First-principles data

BaO4SiSr (space group P212121); r²SCAN; powder d: 0.22 pm/V; largest d with pump and harmonic polarised alike: 0.30 pm/V; Miller ratio: 0.020 pm/V
LaO12Sr3Ta3 (space group R3m); r²SCAN; powder d: 1.43 pm/V; largest d with pump and harmonic polarised alike: 2.01 pm/V; Miller ratio: 0.032 pm/V
CsGeS4Sm (space group P212121); r²SCAN; powder d: 0.46 pm/V; largest d with pump and harmonic polarised alike: 0.63 pm/V; Miller ratio: 0.011 pm/V
F7YZr (space group P21); r²SCAN; powder d: 0.04 pm/V; largest d with pump and harmonic polarised alike: 0.06 pm/V; Miller ratio: 0.020 pm/V
BiCaO3 (space group R3); r²SCAN; powder d: 11.7 pm/V; largest d with pump and harmonic polarised alike: 17.6 pm/V; Miller ratio: 0.229 pm/V
SrCa(CO3)2 (space group Pmc21); r²SCAN; powder d: 0.81 pm/V; largest d with pump and harmonic polarised alike: 1.14 pm/V; Miller ratio: 0.168 pm/V
K2HAsO4·6H2O (space group Cc); r²SCAN; powder d: 0.40 pm/V; largest d with pump and harmonic polarised alike: 0.82 pm/V; Miller ratio: 0.243 pm/V
Ca2GeN4Si (space group I-4); r²SCAN; powder d: 6.34 pm/V; largest d with pump and harmonic polarised alike: 8.66 pm/V; Miller ratio: 0.106 pm/V
Bi2OSr4 (space group I4mm); r²SCAN; powder d: 8.32 pm/V; largest d with pump and harmonic polarised alike: 9.27 pm/V; Miller ratio: 0.023 pm/V
Ge3S4Sn (space group Pm); r²SCAN; powder d: 32.4 pm/V; largest d with pump and harmonic polarised alike: 53.3 pm/V; Miller ratio: 0.030 pm/V
BeS2Zn (space group Cm); r²SCAN; powder d: 4.72 pm/V; largest d with pump and harmonic polarised alike: 7.35 pm/V; Miller ratio: 0.063 pm/V
Ag2InS4Sc (space group I-4); r²SCAN; powder d: 23.4 pm/V; largest d with pump and harmonic polarised alike: 32.0 pm/V; Miller ratio: 0.187 pm/V
GeNa2O3 (space group Cmc21); r²SCAN; powder d: 0.17 pm/V; largest d with pump and harmonic polarised alike: 0.29 pm/V; Miller ratio: 0.044 pm/V
Mg3O14P2Pb3Te (space group P321); r²SCAN; powder d: 3.05 pm/V; largest d with pump and harmonic polarised alike: 4.42 pm/V; Miller ratio: 0.216 pm/V
Ag3Se2TaTe2 (space group Cmm2); r²SCAN; powder d: 6.60 pm/V; largest d with pump and harmonic polarised alike: 9.96 pm/V; Miller ratio: 0.053 pm/V
F3ISn2 (space group C2221); r²SCAN; powder d: 0.25 pm/V; largest d with pump and harmonic polarised alike: 0.35 pm/V; Miller ratio: 0.006 pm/V
Ga2GeO4 (space group Ama2); r²SCAN; powder d: 2.53 pm/V; largest d with pump and harmonic polarised alike: 4.73 pm/V; Miller ratio: 0.152 pm/V
Zn2TeSe (space group P-4m2); r²SCAN; powder d: 29.3 pm/V; largest d with pump and harmonic polarised alike: 40.0 pm/V; Miller ratio: 0.124 pm/V
SnS (space group Cmc21); r²SCAN; powder d: 70.2 pm/V; largest d with pump and harmonic polarised alike: 110 pm/V; Miller ratio: 0.053 pm/V
K2O6S2 (space group P321); r²SCAN; powder d: 0.05 pm/V; largest d with pump and harmonic polarised alike: 0.07 pm/V; Miller ratio: 0.028 pm/V
Zn2(BO3)(OH) (space group P21); r²SCAN; powder d: 0.87 pm/V; largest d with pump and harmonic polarised alike: 1.55 pm/V; Miller ratio: 0.172 pm/V
Cl4OW (space group I4); r²SCAN; powder d: 7.42 pm/V; largest d with pump and harmonic polarised alike: 8.97 pm/V; Miller ratio: 0.239 pm/V
γ-GaSe (space group R3m); r²SCAN; powder d: 21.1 pm/V; largest d with pump and harmonic polarised alike: 30.6 pm/V; Miller ratio: 0.105 pm/V
BaBiNa (space group P-62m); r²SCAN; powder d: 32.8 pm/V; largest d with pump and harmonic polarised alike: 47.5 pm/V; Miller ratio: 0.053 pm/V